Calculated properties

formula & space group & theory & theoretical smallest valence-to-conduction band separation at the same k-point [eV] & theoretical energy gap including spin-orbit interaction [eV] & mass density [g/cm3] & formation energy ΔE$_{cp}$ relative to the most competing phases [meV per atom] \\
\hline
Na2HSiTe3O12F & Cm & HSEsol & 3.23 & 3.02 & 4.72 & 24 \\